Calculated properties

crystal & case & functional & remark & change in electron barrier height, ΔΦ$_B$,n (positive = higher EWF) [eV] \\
\hline
interstitial H in a stack of orthorhombic Hf0.5Zr0.5O2 between TiN(111) electrodes & 1.8 Å from the electrode's outer plane at interface 2, 6.3×10¹³ per cm² & LAK & one site in one model; the oxide holds a little charge at the Fermi level; only its sign was checked against measurements & 0.04 \\
Y at Zr's lattice site in an m-ZrO$_2$(010) stack between TiN(001) electrodes, excess O 5.5 nm⁻² & 2.9 Å from the electrode's outer plane at interface 1, at a site bonded to 7 O, 9.2×10¹³ per cm² & HSE & one site in one model; only its sign was checked against measurements & 0.14 \\
Mg_Al in the Mo(110)/a-Al$_2$O$_3$/Mo(110) stack with 6.2 excess O per nm² & 2.5 Å from the electrode's outer plane at interface 1, at a site bonded to 5 O, 8.9×10¹³ per cm² & GGA-PBEsol & one site in one model; only its sign was checked against measurements & 0.30 \\
Ta vacancy in a stack of monoclinic HfO2(001) between TaN(001) electrodes & in the electrode's outer plane at interface 1, at a site bonded to 4 N + 1 O, 7.5×10¹³ per cm² & HSE & one site in one model; includes another atom's leaving its site; another form of the defect shifts it differently; includes a wider rearrangement of the stack; only its sign was checked against measurements & -0.19 \\
Si on Ti's site in a stack of amorphous HfO2 between TiN(001) electrodes with 5.2 more O per nm² & 0.9 Å from the electrode's outer plane at interface 1, at a site bonded to 5 N + 1 O, 8.6×10¹³ per cm² & LAK & one site in one model; the defect moves or rebonds away from this site; includes another atom's leaving its site; only its sign was checked against measurements & -0.40 \\
O vacancy in a stack of monoclinic HfO$_2$(010) sandwiched between W(110) electrodes & 1.7 Å from the electrode's outer plane at interface 1, at a site bonded to 1 Hf + 2 W, 9.4×10¹³ per cm² & GGA-PBEsol & one site in one model; only its sign was checked against measurements & 0.01 \\
H_O point defect in a-HfO$_2$ sandwiched by Ru(0001) contacts & 1.0 Å from the electrode's outer plane at interface 1, at a site bonded to 3 Hf + 1 Ru, 10.5×10¹³ per cm² & HSE & one site in one model; the defect moves or rebonds away from this site; run without spin; only its sign was checked against measurements & -0.21 \\
interstitial H in a stack of monoclinic HfO2(001) between Ti3AlC(001) electrodes & 4.1 Å inside the electrode from interface 1, 7.5×10¹³ per cm² & r²SCAN & one site in one model; only its sign was checked against measurements & 0.00 \\
Ta on Si's site in a stack of amorphous SiO2 between TaN(001) electrodes with 4.0 more O per nm² & 2.2 Å from the electrode's outer plane at interface 1, at a site bonded to 4 O, 8.0×10¹³ per cm² & HSE & one site in one model; the defect moves or rebonds away from this site; includes another atom's leaving its site; another form of the defect shifts it differently; only its sign was checked against measurements & -0.07 \\
interstitial H in a stack of amorphous SiO2 between Ru(0001) electrodes with 1.1 more O per nm² & 1.1 Å from the electrode's outer plane at interface 1, 10.5×10¹³ per cm² & r²SCAN & one site in one model; only its sign was checked against measurements & 0.01 \\
O vacancy (V_O) in an MIM stack of amorphous HfO$_2$ with Pt(111) electrodes & 3.7 Å from the electrode's outer plane at interface 2, in the amorphous HfO2, at a site bonded to 4 Hf, 9.9×10¹³ per cm² & r²SCAN & one site in one model; includes another atom's leaving its site; includes a wider rearrangement of the stack; another form of the defect shifts it differently; only its sign was checked against measurements & -0.99 \\
O vacancy (V_O) in an MIM stack of amorphous Al$_2$O$_3$ with Pt(111) electrodes & 2.3 Å from the electrode's outer plane at interface 1, at a site bonded to 2 Al + 1 Pt, 9.9×10¹³ per cm² & r²SCAN & one site in one model; only metastable here; only its sign was checked against measurements & -0.24 \\